DFT results

1. trigonal La6Ca2O9 (#164): DFT-r2SCAN density 5.38 g/cm³, energy above competing phases 70 meV/atom, cohesive energy 6.35 eV/atom, states at Fermi level 0.28 per eV per atom
2. rhombohedral Li3P (lithium phosphide) (#160): LAK density 1.49 g/cm³; vs observed: Li3P (hexagonal, P63/mmc): density = 1.43 g/cm³
3. rhombohedral Na2SBr6 (#148): r2SCAN+rVV10 density 3.74 g/cm³, energy above competing phases 72 meV/atom, cohesive energy 2.33 eV/atom
4. monoclinic GaCsSe2 (#15): DFT-r2SCAN density 4.28 g/cm³, energy above competing phases 13 meV/atom, cohesive energy 3.31 eV/atom
5. LaBO2F2 (C2): r2SCAN+rVV10 density 4.94 g/cm³, energy above competing phases 52 meV/atom, cohesive energy 6.66 eV/atom
6. Cs2CdTe2 (Ibam): DFT-PBE density 4.42 g/cm³, energy above competing phases -44 meV/atom, cohesive energy 2.32 eV/atom
7. diamond (carbon): r2SCAN+D3 density 3.56 g/cm³, energy above competing phases 96 meV/atom; vs observed: density = 3.52 g/cm³ (diamond, 300 K)
8. rhombohedral Ga2Co3Ge2 (#166): DFT-r2SCAN density 8.60 g/cm³, energy above competing phases 44 meV/atom, cohesive energy 4.05 eV/atom, states at Fermi level 0.22 per eV per atom
9. trigonal Fe2NaO3 (#164): DFT-r2SCAN density 4.89 g/cm³, energy above competing phases 75 meV/atom, cohesive energy 4.75 eV/atom, states at Fermi level 0.35 per eV per atom
10. alpha-Sn4Ir: DFT-r2SCAN density 9.49 g/cm³, energy above competing phases 13 meV/atom, cohesive energy 4.20 eV/atom, states at Fermi level 0.25 per eV per atom
11. Be4BP (I41/amd): r2SCAN+rVV10 density 2.25 g/cm³, cohesive energy 4.37 eV/atom, states at Fermi level 0.009 per eV per atom
12. cubic VHfF6 (#225): DFT-r2SCAN density 4.25 g/cm³, energy above competing phases 0 meV/atom, cohesive energy 5.73 eV/atom